First-principles data

Si–Si bond-breaking reaction between water and SiF3-Si(SiH3)2GeH3 (a cluster representing SiGe) under aqueous conditions, microsolvated by 3 additional waters, in pure water, associative channel by ωB97M-V/C-PCM//B3LYP-D4 (remark: this method missed its lab check) -> Gibbs free energy of activation ΔG‡ at 25 °C for the greatest climb from the reactants or any previously reached minimum 86.0 kJ/mol, log10 of the Eyring rate constant per bond (s⁻¹) in pure water at 25 °C -2.3
Si-C bond rupture in the Si(OH)3-CH2F model cluster by F⁻(aq), representing a pristine or plasma-processed low-k film, associative attack at 1 molar etchant, with 3 more water molecules included explicitly by LC-ωPBE-D3(BJ)/SMD//B3LYP-D4 (remark: this method missed its lab check) -> Gibbs free energy of activation ΔG‡ at 25 °C for the greatest climb from the reactants or any previously reached minimum 148.7 kJ/mol, log10(k_Eyring/s⁻¹) per bond at 25 °C with 1 mol/L etchant -13.3
aqueous cleavage of the Si-Si bond of SiH(OSiH3)(SiH3)-SiH3 (a cluster model of silicon's native oxide) by water (helped by H3PO4), with 3 extra explicit water molecules and 1 M etchant, via an associative route other than the lowest route identified by LC-ωPBE-D3(BJ)/SMD//B3LYP-D4 (remark: this method missed its lab check) -> Gibbs free energy of activation ΔG‡ at 25 °C for the greatest climb from the reactants or any previously reached minimum 140.3 kJ/mol
aqueous SiF3-CH2Si(OH)3 + HF reaction (Si-C cleavage, SiC or SiCO cluster model), associative attack at 1 molar etchant, with 3 more water molecules included explicitly by LC-ωPBE-D3(BJ)/SMD//B3LYP-D4 (remark: this method missed its lab check) -> Gibbs free energy of activation ΔG‡ at 25 °C for the greatest climb from the reactants or any previously reached minimum 135.3 kJ/mol, log10(k_Eyring/s⁻¹) per bond at 25 °C with 1 mol/L etchant -10.9